First-principles data

Within PET-OMAD-S (machine-learned potential), Re9C2N (P-62m) is found to have a formation energy from the elements of -0.11 eV/atom.

Within r²SCAN, YPdGa2 (R-3m) is found to have a bulk resistivity at room temperature of 28.6 micro-ohm cm.

Within HSE06, BaLaZn4 (P6/mmm) (remark: without LO-TO splitting) is found to have a highest-frequency Γ mode without LO–TO splitting of 151 cm^-1.

Within PBEsol+D3(BJ), CdHg2S2Se (R3m) is found to have a volume per atom of 25.5 A^3/atom.

Within PBEsol, B4P2AsSb (P-4m2) (uniaxial [001] strain of -4.5%) is found to have a volume per atom of 13.2 A^3/atom.

Cd2GeSiN4 (I-4) was studied in PBEsol, where its elastic tensor component C13 equals 145.1 GPa, its elastic tensor component C33 equals 206.5 GPa, its elastic tensor component C44 equals 115.8 GPa, its Poisson's ratio (Voigt–Reuss–Hill average) equals 0.300, its polycrystalline longitudinal sound velocity equals 6.608 km/s and its polycrystalline transverse sound velocity equals 3.534 km/s.

Within TASK, RbTaAs2 (I-42d) is found to have a directionally averaged hole effective mass (harmonic mean) of 0.340 m_e.

Cs2OsO2F4 (C2/m) (uniaxial [001] strain of -2.4%) was studied in r²SCAN, where its computed lowest direct band-gap energy E_dir equals 1.657 eV.

CsMgZnBO3Br2 (R3) was studied in PBEsol, where its static dielectric constant equals 4.8.

Within r2SCAN+D3(BJ), HfSn4S6Se4 (P3m1) (under biaxial strain of +1.5% in the (0001) plane) is found to have an energy difference ΔE with respect to the unstrained lattice of 5.009 meV per atom and a mean in-plane stress σ∥ (positive = tensile) of 2.162 GPa.

Within r²SCAN, ZrMnZn4 (F-43m) is found to have a net magnetic moment μ of 0.21 μB/atom.

Hf2RuRh (Fm-3m) was studied in LDA (VWN), where its electronic DOS in a window of about ±0.2 eV centered on the Fermi energy equals 0.757 states/eV per atom.

Ag4SiGeSe2S4 (Cm) was studied in SevenNet-l3i5 (machine-learned potential), where its bulk modulus B0 equals 48 GPa.

WMoNi2 (Pm) was studied in LDA, where its electronic DOS in a window of about ±0.2 eV centered on the Fermi energy equals 0.895 states/eV per atom.

Ba2SrSb2 (P-3m1) was studied in PBEsol, where its bulk modulus B0 equals 29 GPa.

MgHf2Au3 (P4/mmm) was studied in PBEsol, where its electronic DOS in a window of about ±0.2 eV centered on the Fermi energy equals 0.744 states/eV per atom.